Relaxed structures from a DFT study of interstitial Cu at the In core of the Lomer edge dislocation in InP (F-43m)

They can include metastable forms and reference structures, such as a clean host or a free molecule. Learned potentials proposed many of the starting structures, and made any amorphous part.

The defect in the dipole's cell (CuIn280P280, charge +2, net moment 1 μB), relaxed in r2SCAN:
561
Lattice="20.6708 -20.9767 -2.0937 20.6722 20.9767 2.0832 0 0 16.707" pbc="T T T"
In 9.563 -1.155 -0.1
In 12.47 -1.144 -0.099
In 20.686 -18.765 -0.004
P 22.841 -17.253 -0.002
P 18.718 -17.208 -0.005
In 21.255 -12.769 -0.004
In 25.392 -12.804 0.001
In 17.209 -12.651 -0.007
In 13.131 -12.453 -0.009
P 27.554 -11.358 0
P 23.344 -11.265 -0.002
P 19.276 -11.195 -0.005
P 11.021 -11.099 -0.011
P 15.233 -11.104 -0.01
In 8.943 -6.932 -0.013
In 13.1 -6.931 -0.015
In 17.19 -6.826 -0.007
In 21.212 -6.749 -0.004
In 25.366 -6.746 -0.003
In 29.586 -6.66 -0.002
In 33.801 -6.66 -0.003
P 11.021 -5.554 -0.019
P 6.939 -5.429 -0.01
P 15.103 -5.426 -0.011
P 19.134 -5.234 -0.003
P 23.246 -5.234 -0.004
P 27.421 -5.184 -0.004
P 35.965 -5.184 -0.006
P 31.693 -5.069 -0.004
In 5.613 -0.87 0.015
In 16.427 -0.869 0.012
In 1.517 -0.777 0.002
In 20.525 -0.777 -0.003
In 24.71 -0.742 -0.004
In 28.977 -0.653 -0.006
In 34.409 -0.653 -0.008
In 38.676 -0.742 -0.008
In 11.022 -4.127 2.043
In 7.086 -3.969 2.042
In 14.955 -3.965 2.041
P 9.12 -2.517 2.011
P 12.921 -2.514 2.008
P 20.217 -20.21 2.084
In 23.112 -15.78 2.087
In 18.997 -15.745 2.084
P 25.274 -14.315 2.089
P 21.102 -14.245 2.085
P 17.114 -14.081 2.083
In 23.365 -9.764 2.086
In 27.551 -9.805 2.088
In 11.022 -9.7 2.077
In 15.223 -9.704 2.076
In 19.292 -9.75 2.084
P 8.918 -8.335 2.071
P 13.125 -8.334 2.07
P 25.455 -8.265 2.086
P 17.263 -8.245 2.08
P 21.315 -8.223 2.085
P 29.623 -8.216 2.087
In 18.921 -3.78 2.09
In 23.033 -3.75 2.085
In 27.272 -3.672 2.085
In 36.114 -3.672 2.083
In 31.693 -3.519 2.084
P 5.232 -2.292 2.106
P 16.811 -2.29 2.103
P 20.897 -2.23 2.087
P 25.058 -2.214 2.085
P 38.328 -2.214 2.081
P 29.369 -2.122 2.083
P 34.017 -2.122 2.082
In 8.472 2.029 2.111
In 13.572 2.03 2.109
In 4.184 2.185 2.092
In 17.861 2.185 2.087
In 22.029 2.212 2.084
In 26.112 2.247 2.082
In 37.275 2.248 2.078
In 29.919 2.756 2.078
In 33.469 2.757 2.078
P 11.022 3.178 2.119
P 6.436 3.619 2.097
P 15.609 3.619 2.096
P 19.874 3.723 2.087
P 23.997 3.768 2.083
P 27.814 4.072 2.078
P 35.574 4.073 2.077
P 31.694 4.471 2.076
In 8.945 8.006 2.098
In 13.1 8.006 2.097
In 17.324 8.172 2.091
In 21.461 8.207 2.085
In 25.506 8.325 2.079
In 29.584 8.523 2.075
P 11.022 9.597 2.095
P 15.161 9.618 2.092
P 19.372 9.711 2.088
P 23.439 9.781 2.081
P 27.483 9.872 2.076
In 25.524 14.149 2.079
In 17.349 14.231 2.088
In 21.503 14.227 2.085
P 19.469 15.743 2.086
P 23.58 15.742 2.085
In 8.941 -6.925 4.149
In 13.102 -6.925 4.149
P 11.022 -5.549 4.118
P 6.958 -5.394 4.136
P 15.084 -5.392 4.135
In 9.656 -1.17 4.121
In 12.387 -1.169 4.121
In 20.695 -18.765 4.172
P 22.852 -17.258 4.174
P 18.724 -17.211 4.172
In 21.255 -12.77 4.173
In 25.392 -12.805 4.176
In 17.206 -12.649 4.17
In 13.131 -12.452 4.168
P 27.554 -11.358 4.178
P 23.344 -11.266 4.174
P 19.275 -11.196 4.171
P 11.022 -11.097 4.166
P 15.23 -11.099 4.167
In 17.17 -6.808 4.156
In 21.207 -6.748 4.175
In 25.364 -6.746 4.175
In 29.585 -6.661 4.176
In 33.801 -6.661 4.175
P 19.128 -5.234 4.178
P 23.243 -5.234 4.174
P 27.419 -5.184 4.174
P 35.967 -5.184 4.172
P 31.693 -5.07 4.174
In 1.546 -0.771 4.176
In 5.695 -0.84 4.18
In 16.349 -0.84 4.177
In 20.497 -0.771 4.172
In 24.699 -0.741 4.172
In 28.974 -0.652 4.171
In 34.413 -0.652 4.169
In 38.688 -0.74 4.168
P 7.911 0.624 4.187
P 14.133 0.625 4.185
P 3.734 0.74 4.18
P 18.31 0.74 4.175
P 22.497 0.766 4.172
P 26.707 0.826 4.171
P 36.68 0.827 4.167
P 30.578 1.374 4.166
P 32.81 1.376 4.166
In 11.022 4.809 4.196
In 6.648 5.109 4.189
In 15.397 5.11 4.187
In 19.603 5.197 4.176
In 23.719 5.231 4.172
In 27.699 5.504 4.167
In 35.689 5.505 4.166
In 31.694 5.822 4.165
P 8.919 6.436 4.186
P 13.125 6.436 4.186
P 17.441 6.662 4.18
P 21.614 6.731 4.173
P 25.601 6.895 4.168
P 29.59 7.134 4.165
P 33.797 7.135 4.163
In 11.022 11.164 4.183
In 15.165 11.172 4.18
In 19.351 11.212 4.176
In 23.423 11.227 4.171
In 27.492 11.272 4.162
P 17.261 12.712 4.178
P 25.452 12.73 4.166
P 13.093 12.761 4.18
P 21.401 12.754 4.174
In 19.682 17.227 4.175
In 23.794 17.197 4.177
P 21.819 18.747 4.175
In 11.022 -9.692 6.249
P 8.922 -8.318 6.243
P 13.121 -8.318 6.242
P 17.257 -8.234 6.244
In 11.022 -4.19 6.22
P 9.101 -2.602 6.177
P 12.942 -2.601 6.178
In 25.545 14.167 6.242
P 20.227 -20.211 6.261
In 23.115 -15.781 6.261
In 18.997 -15.744 6.26
P 25.276 -14.316 6.263
P 21.104 -14.247 6.26
P 17.114 -14.081 6.258
In 23.364 -9.764 6.262
In 27.553 -9.809 6.268
In 15.218 -9.695 6.251
In 19.285 -9.743 6.254
P 25.456 -8.268 6.264
P 21.313 -8.224 6.262
P 29.623 -8.218 6.266
In 7.044 -4.016 6.251
In 14.999 -4.015 6.25
In 18.91 -3.769 6.262
In 23.026 -3.747 6.261
In 27.268 -3.67 6.261
In 36.118 -3.67 6.259
In 31.693 -3.518 6.261
P 5.252 -2.275 6.269
P 16.792 -2.274 6.265
P 20.887 -2.224 6.261
P 25.052 -2.212 6.261
P 38.335 -2.212 6.257
P 29.367 -2.121 6.26
P 34.02 -2.121 6.258
In 8.514 2.022 6.264
In 13.531 2.022 6.262
In 4.203 2.188 6.264
In 17.842 2.188 6.26
In 22.021 2.212 6.26
In 26.109 2.247 6.259
In 37.279 2.248 6.255
In 29.919 2.755 6.255
In 33.47 2.757 6.255
P 11.022 3.208 6.28
P 6.462 3.605 6.273
P 15.583 3.605 6.271
P 19.863 3.719 6.263
P 23.992 3.765 6.26
P 27.812 4.07 6.256
P 35.576 4.071 6.254
P 31.694 4.47 6.254
In 8.945 8.008 6.274
In 13.1 8.008 6.273
In 17.323 8.172 6.267
In 21.461 8.206 6.262
In 25.51 8.327 6.256
In 29.585 8.524 6.252
P 11.022 9.598 6.272
P 15.161 9.619 6.27
P 19.372 9.711 6.264
P 23.44 9.78 6.258
P 27.486 9.877 6.253
In 17.351 14.231 6.267
In 21.508 14.228 6.263
P 19.473 15.743 6.264
P 23.587 15.743 6.265
In 20.692 -18.765 8.35
P 22.85 -17.258 8.349
P 18.722 -17.21 8.348
In 21.252 -12.767 8.346
In 17.205 -12.646 8.344
In 13.129 -12.448 8.343
P 23.344 -11.266 8.349
P 19.273 -11.192 8.342
P 11.022 -11.09 8.339
P 15.229 -11.095 8.34
In 8.945 -6.932 8.339
In 13.098 -6.932 8.338
In 17.189 -6.829 8.342
In 21.208 -6.747 8.349
P 11.022 -5.548 8.332
P 6.942 -5.427 8.339
P 15.101 -5.425 8.338
P 19.129 -5.232 8.347
P 23.243 -5.233 8.349
P 27.419 -5.184 8.35
P 35.968 -5.184 8.348
P 31.693 -5.069 8.35
In 9.535 -1.368 8.327
In 12.506 -1.364 8.326
In 20.487 -0.772 8.349
In 24.694 -0.741 8.349
In 28.972 -0.652 8.347
In 34.415 -0.652 8.346
In 38.693 -0.74 8.345
P 14.064 0.601 8.349
P 18.293 0.742 8.35
P 22.488 0.766 8.349
P 26.703 0.825 8.347
P 36.684 0.826 8.344
P 30.578 1.373 8.344
P 32.811 1.375 8.343
In 23.719 5.232 8.347
In 27.699 5.504 8.343
In 35.689 5.505 8.342
In 31.694 5.823 8.342
P 21.612 6.729 8.349
P 25.601 6.895 8.344
P 29.59 7.135 8.341
P 33.797 7.136 8.34
In 23.43 11.233 8.341
In 27.498 11.282 8.337
P 25.458 12.741 8.33
In 23.806 17.208 8.35
P 21.829 18.753 8.35
In 25.392 -12.805 8.35
P 27.559 -11.366 8.358
In 25.364 -6.745 8.351
In 29.585 -6.66 8.352
In 33.802 -6.66 8.351
In 1.558 -0.771 8.354
In 5.711 -0.841 8.354
In 16.334 -0.841 8.351
P 7.981 0.601 8.351
P 3.752 0.742 8.354
In 11.023 4.811 8.364
In 6.649 5.107 8.356
In 15.395 5.107 8.354
In 19.601 5.195 8.351
P 8.92 6.434 8.364
P 13.124 6.434 8.364
P 17.439 6.66 8.354
In 11.022 11.16 8.362
In 15.163 11.167 8.36
In 19.352 11.212 8.352
P 17.26 12.709 8.355
P 13.093 12.759 8.359
P 21.402 12.753 8.35
In 19.69 17.23 8.351
P 20.212 -20.21 10.437
In 23.11 -15.779 10.435
In 18.995 -15.743 10.435
P 25.275 -14.316 10.437
P 21.1 -14.243 10.434
P 17.113 -14.078 10.432
In 19.292 -9.751 10.434
In 23.365 -9.765 10.438
In 27.553 -9.808 10.442
In 11.022 -9.696 10.431
In 15.221 -9.7 10.43
P 8.92 -8.326 10.43
P 13.123 -8.326 10.429
P 25.456 -8.267 10.439
P 17.264 -8.245 10.432
P 21.315 -8.224 10.436
P 29.623 -8.217 10.441
In 11.022 -4.196 10.448
In 7.043 -4.018 10.427
In 14.997 -4.015 10.426
In 18.914 -3.775 10.435
In 23.028 -3.748 10.437
In 27.269 -3.67 10.437
In 36.117 -3.67 10.435
In 31.693 -3.517 10.437
P 5.245 -2.282 10.434
P 16.798 -2.281 10.431
P 20.889 -2.226 10.436
P 25.053 -2.213 10.437
P 38.333 -2.212 10.433
P 29.367 -2.122 10.436
P 34.019 -2.121 10.434
In 8.496 2.008 10.448
In 13.55 2.009 10.446
In 4.196 2.183 10.447
In 17.849 2.183 10.443
In 22.023 2.211 10.438
In 26.11 2.247 10.436
In 37.278 2.248 10.432
In 29.919 2.756 10.432
In 33.47 2.757 10.431
P 11.022 3.173 10.443
P 6.456 3.602 10.438
P 15.589 3.602 10.436
P 19.865 3.718 10.438
P 23.993 3.766 10.435
P 27.813 4.071 10.432
P 35.575 4.072 10.43
P 31.694 4.471 10.43
In 17.324 8.171 10.441
In 21.463 8.209 10.434
In 25.511 8.33 10.43
In 29.586 8.528 10.427
P 19.371 9.71 10.439
P 23.442 9.784 10.429
P 27.487 9.881 10.425
In 25.525 14.147 10.428
In 17.352 14.231 10.442
In 21.507 14.229 10.437
P 19.473 15.744 10.439
P 23.586 15.744 10.435
P 9.103 -2.605 10.475
P 12.937 -2.6 10.475
In 8.951 7.994 10.458
In 13.093 7.993 10.458
P 11.022 9.591 10.454
P 15.156 9.61 10.45
In 20.678 -18.766 12.526
P 18.713 -17.206 12.524
P 22.828 -17.25 12.525
In 21.255 -12.771 12.525
In 25.393 -12.807 12.527
In 17.207 -12.649 12.522
In 13.131 -12.451 12.521
P 27.558 -11.364 12.53
P 23.345 -11.267 12.525
P 19.277 -11.196 12.523
P 11.021 -11.097 12.519
P 15.231 -11.099 12.519
In 8.937 -6.937 12.525
In 13.107 -6.937 12.524
In 17.187 -6.826 12.521
In 21.21 -6.749 12.525
In 25.365 -6.746 12.526
In 29.586 -6.66 12.528
In 33.801 -6.66 12.527
P 11.022 -5.57 12.539
P 6.94 -5.423 12.522
P 15.101 -5.42 12.521
P 19.132 -5.234 12.523
P 23.245 -5.234 12.525
P 27.42 -5.184 12.526
P 35.966 -5.184 12.524
P 31.693 -5.069 12.526
In 9.65 -1.183 12.537
In 12.389 -1.179 12.539
In 5.672 -0.862 12.53
In 16.37 -0.861 12.527
In 1.538 -0.775 12.532
In 20.505 -0.775 12.527
In 24.702 -0.742 12.526
In 28.975 -0.653 12.524
In 34.412 -0.652 12.522
In 38.684 -0.741 12.522
P 7.886 0.597 12.514
P 14.156 0.599 12.513
P 3.724 0.735 12.53
P 18.319 0.735 12.526
P 22.503 0.766 12.525
P 26.709 0.826 12.524
P 36.677 0.827 12.52
P 30.578 1.374 12.52
P 32.81 1.375 12.52
In 11.022 4.755 12.511
In 6.643 5.102 12.524
In 15.402 5.102 12.522
In 19.606 5.197 12.524
In 23.721 5.233 12.523
In 27.7 5.506 12.518
In 35.688 5.507 12.517
In 31.694 5.825 12.518
P 17.441 6.661 12.527
P 21.615 6.733 12.523
P 25.603 6.898 12.518
P 29.59 7.138 12.515
P 33.797 7.138 12.514
In 11.022 11.162 12.538
In 15.163 11.169 12.534
In 19.35 11.211 12.528
In 23.423 11.225 12.521
In 27.495 11.277 12.516
P 17.26 12.71 12.53
P 25.45 12.73 12.518
P 13.093 12.76 12.534
P 21.4 12.752 12.525
In 19.687 17.229 12.527
In 23.8 17.201 12.523
P 21.826 18.751 12.524
P 8.929 6.405 12.555
P 13.115 6.405 12.555
P 20.198 -20.207 14.615
In 23.109 -15.78 14.616
In 18.995 -15.744 14.613
P 25.27 -14.311 14.618
P 21.1 -14.244 14.614
P 17.114 -14.08 14.611
In 19.292 -9.75 14.612
In 23.366 -9.766 14.615
In 27.552 -9.807 14.617
In 11.021 -9.7 14.608
In 15.225 -9.704 14.61
P 8.917 -8.336 14.61
P 13.126 -8.336 14.61
P 25.456 -8.266 14.615
P 17.265 -8.244 14.61
P 21.316 -8.224 14.614
P 29.623 -8.216 14.616
In 11.022 -4.15 14.611
In 7.044 -4.013 14.615
In 14.996 -4.009 14.614
In 18.926 -3.778 14.614
In 23.036 -3.75 14.614
In 27.273 -3.671 14.614
In 36.113 -3.671 14.612
In 31.693 -3.518 14.614
P 9.08 -2.589 14.582
P 12.96 -2.583 14.586
P 5.228 -2.292 14.619
P 16.814 -2.29 14.616
P 20.901 -2.23 14.613
P 25.06 -2.214 14.614
P 38.326 -2.213 14.61
P 29.37 -2.122 14.613
P 34.016 -2.121 14.611
In 8.337 1.955 14.632
In 13.707 1.961 14.628
In 4.158 2.18 14.621
In 17.886 2.18 14.616
In 22.037 2.211 14.614
In 26.115 2.248 14.612
In 37.272 2.248 14.608
In 29.919 2.757 14.608
In 33.469 2.758 14.608
P 6.399 3.631 14.623
P 15.647 3.632 14.621
P 19.887 3.727 14.614
P 24.002 3.769 14.611
P 27.815 4.073 14.607
P 35.573 4.074 14.606
P 31.694 4.472 14.606
In 8.949 7.999 14.634
In 13.095 7.999 14.633
In 17.322 8.17 14.617
In 21.46 8.205 14.613
In 25.509 8.328 14.608
In 29.584 8.525 14.605
P 11.022 9.594 14.626
P 15.157 9.613 14.622
P 19.37 9.709 14.616
P 23.439 9.78 14.61
P 27.484 9.878 14.604
In 25.526 14.149 14.607
In 17.35 14.231 14.617
In 21.504 14.227 14.613
P 19.47 15.743 14.614
P 23.582 15.742 14.611
P 11.019 3.09 14.723
Cu 11.017 0.994 15.619
P 14.242 0.628 16.747
P 3.689 0.746 16.712
P 18.353 0.745 16.707
P 22.516 0.769 16.703
P 26.714 0.827 16.701
P 36.672 0.828 16.697
P 30.578 1.375 16.697
P 32.81 1.376 16.696
In 6.642 5.114 16.721
In 15.403 5.113 16.719
In 19.606 5.197 16.706
In 23.721 5.232 16.701
In 27.699 5.505 16.696
In 35.688 5.506 16.695
In 31.694 5.823 16.695
P 8.923 6.424 16.72
P 13.121 6.424 16.718
P 17.445 6.665 16.708
P 21.615 6.732 16.703
P 25.602 6.896 16.696
P 29.59 7.136 16.693
P 33.797 7.136 16.692
In 11.022 11.163 16.714
In 15.164 11.17 16.709
In 19.349 11.21 16.705
In 23.422 11.226 16.699
In 27.49 11.272 16.696
P 17.26 12.71 16.706
P 25.449 12.731 16.696
P 13.093 12.76 16.709
P 21.399 12.752 16.702
In 19.679 17.227 16.703
In 23.789 17.198 16.701
P 21.814 18.747 16.701
P 7.8 0.625 16.75
In 11.022 4.788 16.767
